r2SCAN+rVV10 run on MFM capacitor at 0 V (ferroelectric: tetragonal P4mm PbTiO3 (001), both electrodes: Pt (001)), 17 cation planes, PbO termination, platinum (fcc) strained to fit the film, abrupt single-domain model, barium replacing every outermost cation at the top interface, polarization pointing to the top (remark: not checked against measurements) finished: relative change in out-of-plane lattice spacing from bulk to film center at the same in-plane lattice = -2.2 %, average out-of-plane polar off-centering of cations relative to anions in the bulk = 0.41 Å
r2SCAN+rVV10 run on short-circuited Hf(0001)/wurtzite ZnO(0001)/Hf(0001) capacitor, t = 8 cation planes, hcp Hf with in-plane lattice set to the film's, uniformly polarized (remark: not checked against measurements; an interface reacted) finished: relative change in out-of-plane lattice spacing from bulk to film center at the same in-plane lattice = 0.2 %